| compound | system | method | remark | log10 k<sub>f</sub>(200 °C) in s⁻¹ | log10 k<sub>f</sub>(300 °C) in s⁻¹ | log10 k<sub>f</sub>(400 °C) in s⁻¹ | base-10 logarithm of the per-site reverse rate constant in s⁻¹ at 300 °C and unit coverages | log₁₀ of the surface reaction probability per collision from the gas phase at 300 °C |
|---|---|---|---|---|---|---|---|---|
| reaction MoO2(acac)2* → MoO2(acac)* + acac* on Mo(321) | acac: acetylacetonate | harmonic transition-state theory on optB88-vdW//rev-vdW-DF2 | the same calculation in rev-vdW-DF2 missed its lab check on barriers; the barrier may be far too high, as the path may not begin at the reactant's lowest pose; the saddle is mainly another motion than the bond's breaking | 0.4 | 2.6 | 4.0 | -15.0 | 0.0 |